Computed values

theta-alumina, (Mg$_{Al}$–F$_{O}$) defect complex, charge -1, spin 1/2, on the O site with 3 Al at a mean 1.83 Å and the Al site with 6 O at a mean 1.93 Å, about C1 symmetry, nucleus: O with 3 Al at 1.77 to 1.80 Å, 1.77 Å from the atom with the most spin by r2SCAN on HSE06 geometries (remark: this charge is never the stable one; in a test radical the isotropic part was over 25% off the all-electron value) → isotropic hyperfine parameter a for ¹⁷O -162 MHz, anisotropic ¹⁷O hyperfine coupling constant b (A∥ = a + 2b) -11.9 MHz
monoclinic zirconia, (Hf$_{Zr}$–C$_{O}$) defect complex, charge +1, spin 1/2, on the O site with 3 Zr at a mean 2.09 Å, about C1 symmetry, nucleus: O with 1 C at 1.44 Å and 3 Zr at 2.23 to 2.24 Å, 1.44 Å from the atom with the most spin by DD-PBE0 on HSE06 geometries → isotropic hyperfine parameter a for ¹⁷O -9.42 MHz, anisotropic ¹⁷O hyperfine coupling constant b (A∥ = a + 2b) -12.3 MHz, eQV_zz/h at the ¹⁷O nucleus -7.07 MHz, Voronoi atomic spin population ρ 0.076 electrons
monoclinic HfO2 [P21/c], Mg on Hf's site next to interstitial Li, charge 0, spin 1/2, about C1 symmetry, nucleus: O with 3 Hf at 2.03 to 2.15 Å, 2.83 Å from the atom with the most spin by r2SCAN on HSE06 geometries (remark: this charge is never the stable one; in a test radical the isotropic part was over 25% off the all-electron value) → isotropic hyperfine parameter a for ¹⁷O -8.45 MHz, anisotropic ¹⁷O hyperfine coupling constant b (A∥ = a + 2b) -8.57 MHz